Computed values

DFT-r2SCAN gives InLi2Mg2 (P4/mbm) a net magnetic moment of 0.00 μB per atom.